Calculated properties

NiPt14V [P4/mmm, no. 123], neutral platinum vacancy defect (site 5 of 5), 32 atoms per supercell by r²SCAN => spin polarisation near the Fermi level 4.57 %, largest spin moment on one atom 1.212 μB
Al5CoTaTi3 [P4mm, no. 99], (110)-oriented surface, slab thickness = 7.9 Å by PBEsol (remark: doubtful) => spin polarisation near the Fermi level 0.39 %
DyGe2Ni2 [I4/mmm, no. 139], (100)-oriented surface, slab thickness = 8.1 Å by r²SCAN => spin polarisation near the Fermi level -37.85 %, largest spin moment on one atom 4.747 μB
A-site-ordered perovskite Cu3Fe4LaO12, neutral antisite copper on the iron sublattice, 40 atoms per supercell by BEEF-vdW (remark: doubtful: the run may have ended in a false, metastable or unconverged electronic or spin state) => spin polarisation near the Fermi level -21.70 %, net spin moment of the cell 19.27 μB